Simulation summary

Task: estimate the r2SCAN+rVV10 result for barium copper indium sulfide (Ba₄CuInS₆) (space group P2₁/c).
Answer: elastic constant C44 26.4 GPa, elastic constant C55 23.6 GPa, elastic constant C66 30.0 GPa, elastic constant C15 4.4 GPa, elastic constant C25 1.9 GPa and elastic constant C35 3.4 GPa

Q: What does r2SCAN+rVV10 give for rubidium magnesium gold telluride (RbMgAuTe₂) (space group Cmme)?
A: The hole effective mass along the b axis is 0.69 m_0, the c-axis hole effective mass is 1.1 m_0 and the a-axis hole mass m_h,a is 2.5 m_0.